DFT results

## atokite (Pd3Sn), with the lattice vectors of Pd3Pb
GGA-PBEsol results
bulk modulus: 137 GPa

## cubic lead difluoride, P = 10 GPa
GGA-PBEsol results
bulk modulus: 122 GPa
measured: PbF2 (β, Fm-3m) at ambient pressure: bulk modulus = 60.7 GPa